Crystal, Symmetry, Functional, Result
orthorhombic AlNb₁₂Sn₃, #47, r2SCAN, γ (most stable face and termination) 1.65 J/m^2
η-carbide-type OPd₂Zr₄, -, r2SCAN, γ (most stable face and termination) 1.73 J/m^2
Nb4GaGeC2, P-6m2, r2SCAN, γ (most stable face and termination) 1.67 J/m^2; work function of the most stable termination of the lowest-energy surface 5.58 eV
cubic Al₂NNiTi₃, #227, r2SCAN, γ (most stable face and termination) 2.01 J/m^2; work function of the most stable termination of the lowest-energy surface 4.36 eV
Sc3P2Se, P-3m1, r2SCAN, γ (most stable face and termination) 0.77 J/m^2; work function of the most stable termination of the lowest-energy surface 3.43 eV
tetragonal GaMn₃Pd₁₂, #123, r2SCAN, γ (most stable face and termination) 1.43 J/m^2; work function of the most stable termination of the lowest-energy surface 4.66 eV
tetragonal CaFeGe₂Mn, #119, r2SCAN, γ (most stable face and termination) 0.69 J/m^2; work function of the most stable termination of the lowest-energy surface 2.15 eV
rhombohedral Au₄MgSc₃, #166, r2SCAN, γ (most stable face and termination) 1.03 J/m^2; work function of the most stable termination of the lowest-energy surface 3.64 eV
orthorhombic Sb₃Sc₄Te, #65, r²SCAN+rVV10, γ (most stable face and termination) 0.64 J/m^2; work function of the most stable termination of the lowest-energy surface 3.57 eV
Hf2PbC, P63/mmc, r2SCAN, γ (most stable face and termination) 0.61 J/m^2; work function of the most stable termination of the lowest-energy surface 4.79 eV
cubic C₃Th₂, #220, r2SCAN, γ (most stable face and termination) 1.07 J/m^2; work function of the most stable termination of the lowest-energy surface 2.96 eV
tetragonal Co₂FeMn, #123, r2SCAN, γ (most stable face and termination) 2.43 J/m^2; work function of the most stable termination of the lowest-energy surface 4.83 eV
trigonal Hf₂N₃Y, #164, r2SCAN, γ (most stable face and termination) 1.54 J/m^2; work function of the most stable termination of the lowest-energy surface 1.77 eV
GdZnSi, P-6m2, r²SCAN+rVV10, γ (most stable face and termination) 1.43 J/m^2; work function of the most stable termination of the lowest-energy surface 3.88 eV
hexagonal Cu₆La₂Sr, #191, r2SCAN, γ (most stable face and termination) 0.67 J/m^2; work function of the most stable termination of the lowest-energy surface 2.45 eV
tetragonal BiO₂Sc₂, #139, r2SCAN, γ (most stable face and termination) 0.54 J/m^2; work function of the most stable termination of the lowest-energy surface 4.81 eV
hexagonal Sb₂Te, #164, r²SCAN+rVV10, γ (most stable face and termination) 0.15 J/m^2; work function of the most stable termination of the lowest-energy surface 4.48 eV
monoclinic Au₃InRb₃, #12, r2SCAN, γ (most stable face and termination) 0.13 J/m^2
La3YO, Pm-3m, r²SCAN+rVV10, γ (most stable face and termination) 1.06 J/m^2; work function of the most stable termination of the lowest-energy surface 3.30 eV
AlC₃Nb₄ MAX phase, -, r2SCAN, γ (most stable face and termination) 2.11 J/m^2; work function of the most stable termination of the lowest-energy surface 3.88 eV
antiperovskite La3InO, Pm-3m, r²SCAN+rVV10, γ (most stable face and termination) 0.95 J/m^2; work function of the most stable termination of the lowest-energy surface 2.72 eV
rhombohedral BiMg₃Rh₃, #166, r2SCAN, γ (most stable face and termination) 0.52 J/m^2; work function of the most stable termination of the lowest-energy surface 3.67 eV
inverse Heusler Mn2CoSi, F-43m, r2SCAN, γ (most stable face and termination) 1.90 J/m^2; work function of the most stable termination of the lowest-energy surface 4.57 eV